DFT results

Al on Hf's site in HfZrO4 [Pc] (polar orthorhombic phase, Hf and Zr in alternate (001) planes, charge 0, spin 1/2, about C1 symmetry, nucleus: Zr with 7 O at 2.01 to 2.40 Å, 2.4 Å from the atom with the most spin) was studied in HSE06 hybrid DFT (remark: a lower, rearranged state exists; the isotropic part is numerically unsure by about 3 MHz; the isotropic part lacks core polarization), where its isotropic ⁹¹Zr hyperfine coupling a equals 5.05 MHz.
A lanthanum substitutional on zirconium (La_Zr) in monoclinic ZrO2 [P21/c, monoclinic] (charge 0, spin 1/2, about C1 symmetry, nucleus: Zr with 7 O at 2.03 to 2.33 Å, 3.93 Å from the atom with the most spin) was studied in PBEsol on HSE06 geometries (remark: a lower, rearranged state exists; the isotropic part is numerically unsure by about 3 MHz; the isotropic part lacks core polarization), where its isotropic ⁹¹Zr hyperfine coupling a equals -2.64 MHz.